Computed values

HSE run on 4H-SiC, S–B complex (S_C–B_C), 4H polytype, charge 0, spin 1/2, on the hexagonal site of C and the quasi-cubic site of C, about C1 symmetry, nucleus: C with 4 Si at 1.84 to 1.90 Å, 1.84 Å from the atom with the most spin (remark: probably depends on the cell's size; rough, as it's sensitive to the k-mesh) finished: ¹³C Fermi contact term a = 29.5 MHz, axial component b of the carbon-13 hyperfine tensor (A∥ = a + 2b) = 1.44 MHz
HSE run on C (Fd-3m), N on C's site next to S on C's site, charge +2, spin 1/2, about C3v symmetry, nucleus: C with 4 C at 1.53 to 1.55 Å, 3.17 Å from the atom with the most spin, mean of 6 alike finished: ¹³C Fermi contact term a = 6.76 MHz, axial component b of the carbon-13 hyperfine tensor (A∥ = a + 2b) = 0.84 MHz, spin density integrated over the atom's Voronoi cell = 0.005 electrons, integrated s spin density inside the atomic PAW sphere = 0.001 electrons, p-orbital spin population in the atom's PAW sphere = 0.002 electrons